Task: estimate the PBE result for a neutral missing tungsten atom (V(W)) in orthorhombic WMoN2 (Pmm2, No. 25) (supercell of 32 atoms).
Answer: density of states N(E) averaged over approximately EF ± 0.4 eV 0.462 states/eV per atom

Task: estimate the r2SCAN result for a neutral missing nitrogen atom (V(N)) (site 3 of 3) in monoclinic Nb2W2CN3 (Pm, No. 6) (supercell of 24 atoms).
Answer: density of states N(E) averaged over approximately EF ± 0.4 eV 0.277 states/eV per atom

Q: What does r2SCAN give for a neutral Os vacancy in OsO2 (P42/mnm) (24-atom cell)?
A: The density of states N(E) averaged over approximately EF ± 0.4 eV is 0.565 states/eV per atom.

Task: estimate the PBEsol result for a substitutional barium impurity at the cesium site (Ba(Cs)) in tetragonal CsAgF3 (I4/mcm, No. 140) (substituted fraction x = 1/6).
Answer: density of states N(E) averaged over approximately EF ± 0.4 eV 0.282 states/eV per atom

Q: What does rev-vdW-DF2 give for rhombohedral Sn4SiGe5 (R3m, No. 160)?
A: The density of states N(E) averaged over approximately EF ± 0.4 eV is 0.141 states/eV per atom, the polycrystalline shear modulus in the Voigt-Reuss-Hill approximation is 26.88 GPa, the Young's modulus E in the Hill approximation is 67.21 GPa, the C11 is 81.64 GPa, the C12 is 27.05 GPa and the C13 is 23.77 GPa.

Task: estimate the PBE result for a neutral missing tantalum atom (V(Ta)) in hexagonal TaNbN2 (P-6m2, No. 187) (supercell of 36 atoms).
Answer: density of states N(E) averaged over approximately EF ± 0.4 eV 0.231 states/eV per atom

Task: estimate the r2SCAN result for monoclinic TaNbC2 (C2/m, No. 12).
Answer: density of states N(E) averaged over approximately EF ± 0.4 eV 0.332 states/eV per atom

Q: What does PBE+D3(BJ) give for a neutral Li interstitial in WTaS2Se2 (P-6m2) (24-atom cell)?
A: The density of states N(E) averaged over approximately EF ± 0.4 eV is 0.331 states/eV per atom.

Q: What does PBEsol give for Pd3B (Pnma)?
A: The density of states N(E) averaged over approximately EF ± 0.4 eV is 0.398 states/eV per atom.

Task: estimate the r2SCAN result for a neutral missing zirconium atom (V(Zr)) (site 1 of 2) in orthorhombic HfZr3N4 (Imm2, No. 44) (supercell of 32 atoms).
Answer: density of states N(E) averaged over approximately EF ± 0.4 eV 0.264 states/eV per atom

Q: What does PBE give for tetragonal ScGaN2 (P4/mmm, No. 123) (remark: doubtful)?
A: The density of states N(E) averaged over approximately EF ± 0.4 eV is 0.041 states/eV per atom.

Task: estimate the r2SCAN result for Mn substituting for Ti (site 2 of 3) in Ti3VSi4 (Pmmm) (16.7% Mn).
Answer: density of states N(E) averaged over approximately EF ± 0.4 eV 0.597 states/eV per atom, near-EF spin polarization 5.21 % and largest on-site spin moment 2.905 μ_B

Q: What does PBE+D3(BJ) give for trigonal Pt3SeS5 (P3m1, No. 156)?
A: The density of states N(E) averaged over approximately EF ± 0.4 eV is 0.152 states/eV per atom.

Task: estimate the PBEsol result for O substituting for N in Ta2N (P-3m1) (1 in 9).
Answer: density of states N(E) averaged over approximately EF ± 0.4 eV 0.419 states/eV per atom

Task: estimate the r2SCAN result for a neutral vanadium-on-tungsten antisite defect in orthorhombic W2TiVO8 (Immm, No. 71) (supercell of 36 atoms) (remark: not the ground state).
Answer: density of states N(E) averaged over approximately EF ± 0.4 eV 0.272 states/eV per atom, near-EF spin polarization 63.93 %, total spin moment per cell 9.969 μ_B and largest on-site spin moment 1.630 μ_B

Task: estimate the rVV10 result for triclinic TiVMo2S8 (P-1, No. 2).
Answer: density of states N(E) averaged over approximately EF ± 0.4 eV 0.597 states/eV per atom, near-EF spin polarization 4.41 % and largest on-site spin moment 0.609 μ_B